First-principles data

| crystal | space group | case | method | remark | result |
|---|---|---|---|---|---|
| HiPr-amd adsorbed on Co/Si-terminated CoSi(100) | - | HiPr-amd: N,N'-diisopropylacetamidine | optB88-vdW//rev-vdW-DF2 | the same calculation in rev-vdW-DF2 missed its lab check | adsorption energy (negative if bound) -1.99 eV; formation energy (against CH4(g), NH3(g) and H2(g)) 4.64 eV |
| Cu | Fm-3m | interstitial N (N_i) diffusion, under 1 bar of N2, as if the solution stayed dilute and no compound formed | PBEsol + harmonic transition-state theory on rescaled r²SCAN geometries and vibrations | the same calculation in r2SCAN missed its lab check on diffusivities | log10 of the permeability in atoms/(m s) (100 °C) -21.8; log10 of the permeability in atoms/(m s) (400 °C) -3.7; log10 of the permeability in atoms/(m s) (800 °C) 4.8 |
| LiIrAl2 intermetallic | Fm-3m | (001) top surface, current along [110], single crystal with fully diffuse surfaces | r²SCAN + a Boltzmann size-effect model | not checked against measurements; its bulk resistivity comes from a calculation that missed its lab check | thin-film resistivity at 295 K (5 nm thick) 18.9 μΩ cm; thin-film resistivity at 295 K (10 nm thick) 14.6 μΩ cm; thin-film resistivity at 295 K (20 nm thick) 12.2 μΩ cm |
| P42/nmc-phase HfO2 whose cation sites are 3.12% Ca and whose O sites are 1.56% vacant, the vacancies compensating the dopant | - | stress-free, one quasi-random Hf31CaO63 cell | r²SCAN+rVV10 | not checked against measurements | mean optical permittivity 4.70 |
| ZnO (P63mc) with Y on 2.78% of the Zn sites (1.2×10²¹ cm⁻³) | - | periodic array of neutral dopants, at the undoped r2SCAN lattice, no spin-orbit coupling | TASK on r²SCAN geometries | not checked against measurements | dopant scattering potential for electrons (rms matrix element times cell volume, between states 0.60 Å⁻¹ apart and 1.05 eV from the band edge) 38 eV Å³ |
| amorphous SiO2 slab bearing 4.1 OH per square nanometer of surface | - | band of the bend of OH bonded to Si (mixed with the Si-O stretch of OH bonded to Si; the lower in wavenumber of 2 such; one mode per cell) at the reacting site before the step O-H* + O-SiCl3* → (O)2SiCl2* + HCl (earlier: SiCl4 binds at O-H and loses Cl as HCl), 1.5 nm² cell | rev-vdW-DF2 | not checked against measurements; one small patch, and a learned potential made the glass | infrared intensity (per cell, field normal to the surface) 130 km/mol |
| Si at the Σ5 symmetric tilt grain boundary on the (310) plane with [001] tilt axis in fcc Rh | - | one solute atom per 0.91 nm² | RPBE | only its sign in r2SCAN was checked against measurements | Rice-Wang change in the work of separation per solute atom (negative if embrittling) (solute at its most stable site on either fracture surface) -0.32 eV |
| layered hexagonal AlN co-doped with 4.17 cat% Zn and 4.17 cat% Zr, held flat | - | stress-free, one quasi-random Al44Zn2Zr2N48 cell | r2SCAN | not checked against measurements | lattice constant a 3.318 Å; lattice constant c 4.201 Å |